marcasite-type OsP₂ by DFT (PBEsol) => calculated energy band gap 0.78 eV; vs measured: optical gap = 1.2 eV (ceramic, 298 K, approximate, sintered sample, diffuse reflectance)
ZrO2 in P42/nmc, (100) surface, 5.4 Å film by DFT (PBE) => CBM depth below vacuum 2.30 eV; vs measured: ZrO2 (phase not stated): electron affinity = 2.5 eV